Computed values

## surface reaction Mo(CH2CHCHCH2)* + O* = Mo* + CH2CHCH(CH2)O* on the (110) facet of Mo
RPBE//rev-vdW-DF2 results
remark: this method puts whole depositions too far uphill
reaction energy (each species adsorbed separately): 1.94 eV

## step in which adsorbed CH3C(CH2)CC(CH2)CH3 and adsorbed O react to give adsorbed CH3C(CH)CC(CH2)CH3 and adsorbed OH on Ru(10-11)
rev-vdW-DF2 results
remark: not checked against measurements
reaction energy (each species adsorbed separately): 0.09 eV